DFT results

crystal  symmetry  system  method  remark  result
Lu1 O2 Sc1  R-3m  -  HSE  -  calculated largest spacing between adjacent energy levels near the Fermi level 0.632 eV
ScAl2  P63/mmc  (10-10) surface, 9.2 Å film  HSE  -  E_vac − EF 3.64 eV
Ca2 Ge1 Rh1 Sn1  C2/m  neutral vacancy on the Ca sublattice (6-fold site), 30 atoms per supercell  HSE  -  DOS within ~0.4 eV of EF 0.367 states/eV per atom
Ag2 Si1 Te4 Zn1  I-4  -  HSE  -  calculated largest spacing between adjacent energy levels near the Fermi level 1.615 eV; calculated energy gap between occupied and unoccupied states 1.615 eV
MgCd5S2Te4  P1  neutral Mg-on-Cd antisite (site 3 of 5), 24-atom cell  r²SCAN  -  average outward displacement of the defect's nearest neighbors -0.054 Å; largest displacement of a host atom 0.075 Å
Au1 Cu1 In4  P4/mmm  (101)-oriented surface, film thickness 7.4 Å  r²SCAN  -  E_vac − EF 4.05 eV
Co9 Ir1  P-6m2  Ni incorporated on the Co sublattice (site 4 of 5), with 11.1% nickel  GGA-PBEsol  -  DOS within ~0.4 eV of EF 1.069 states/eV per atom; degree of spin polarisation around EF -36.59 %; total magnetic moment per cell 13.6 μB; maximum local spin moment 1.694 μB
Ag1 Al1  Fmm2  Pb incorporated on the Ag sublattice (site 2 of 4), 1 out of 12  GGA-PBEsol  doubtful: it relaxed to a cell whose proportions differ from the given one's by over 8%  ΔE_sub 1.27 eV
Ga1 Ru1 Sr2  R3m  neutral vacancy on the Sr sublattice (site 1 of 2), 28 atoms per supercell  HSE  -  DOS within ~0.4 eV of EF 0.550 states/eV per atom
Mo2 S1 Se2 Te1  -  As incorporated on the Se sublattice (site 2 of 2) in a sheet, 1 out of 12  r2SCAN+D3(BJ)-ATM  doubtful  E_vac − EF 4.96 eV
Al3 As3 In4 P4  P1  neutral vacancy on the In sublattice (site 1 of 4), 28 atoms per supercell  HSE  -  calculated largest spacing between adjacent energy levels near the Fermi level 1.501 eV; calculated energy gap between occupied and unoccupied states 0.000 eV
Pd1 Pt1 S8 Sn2  P-1  -  rev-vdW-DF2  -  me* 0.59 m_e